r2SCAN predicts that Pb3Si11 (space group I-4m2, no. 119) (remark: metallic, and in good metals electrons carry most of the heat; the lattice part leaves out scattering by electrons, so may be too high) has a lowest zone-center optical phonon frequency (negative if imaginary) of 36.97 cm⁻¹, an average lattice thermal conductivity at 300 K of 22.80 W m-1 K-1, a lattice thermal conductivity κ_⊥ (normal to c) at 300 K of 30.51 W m-1 K-1 and an average lattice thermal conductivity of the isotopically pure crystal at 300 K of 23.59 W m-1 K-1. HSE06+D3(BJ) gives SiSe2F5 (space group C2/m, no. 12) (+1.5% shear strain between [100] and [010]) a lowest zone-center optical phonon frequency (negative if imaginary) of 42.61 cm⁻¹. PBEsol gives Rb2PbI4 (space group C2/m, no. 12) a lowest zone-center optical phonon frequency (negative if imaginary) of 31.44 cm⁻¹, a mean high-frequency relative permittivity of 4.425 and an orientationally averaged refractive index in the long-wavelength limit of 2.103. MACE-MPA-0 (machine-learned potential) gives Ir3Zn (space group P-6m2, no. 187) a lowest zone-center optical phonon frequency (negative if imaginary) of 64.52 cm⁻¹. PBEsol predicts that MoNi5 (space group Cmmm, no. 65) (at 8 GPa) has a lowest zone-center optical phonon frequency (negative if imaginary) of 181.7 cm⁻¹. HSE06 gives Nb2SiP (space group P4mm, no. 99) a lowest zone-center optical phonon frequency (negative if imaginary) of 95.53 cm⁻¹. r2SCAN gives Y2Mn2Ga (space group Cmmm) a lowest zone-center optical phonon frequency (negative if imaginary) of 86.18 cm⁻¹. HISS predicts that RhSn2 (space group Fm-3m, no. 225) has a lowest zone-center optical phonon frequency (negative if imaginary) of 145.1 cm⁻¹. PBEsol gives BeCd4S5 (space group I-4, no. 82) (at 2 GPa) a lowest zone-center optical phonon frequency (negative if imaginary) of 60.56 cm⁻¹, a mean high-frequency relative permittivity of 6.207, an orientationally averaged refractive index in the long-wavelength limit of 2.491 and a double refraction (n_e − n_o) of 0.010. r²SCAN+rVV10 gives ordered WSe1.25Te0.75 (space group P3m1, no. 156) (+3% uniaxial strain along [1-100]) a lowest zone-center optical phonon frequency (negative if imaginary) of 13.87 cm⁻¹. PBEsol gives ordered Si0.5Ge0.125Sn0.375 (space group P-43m, no. 215) a lowest zone-center optical phonon frequency (negative if imaginary) of 65.42 cm⁻¹. PBEsol predicts that BaSrZnB2O6 (space group Cm) has a lowest zone-center optical phonon frequency (negative if imaginary) of 92.00 cm⁻¹, a mean high-frequency relative permittivity of 3.586 and an orientationally averaged refractive index in the long-wavelength limit of 1.894. r2SCAN predicts that Ca2SnO4 (space group Pbam, no. 55) (at 12 GPa) has a lowest zone-center optical phonon frequency (negative if imaginary) of 113.8 cm⁻¹, a mean high-frequency relative permittivity of 3.662 and an orientationally averaged refractive index in the long-wavelength limit of 1.913. HISS gives K2InH5 (space group P4/mmm) a lowest zone-center optical phonon frequency (negative if imaginary) of 70.07 cm⁻¹. SevenNet-l3i5 (machine-learned potential) predicts that Zr6PtSb2 (space group P-62m, no. 189) (+2.4% biaxial strain in the (11-20) plane) has a lowest zone-center optical phonon frequency (negative if imaginary) of 56.03 cm⁻¹. PBEsol predicts that Cs2KSc3Te6 (space group C2/m, no. 12) has a lowest zone-center optical phonon frequency (negative if imaginary) of 50.67 cm⁻¹.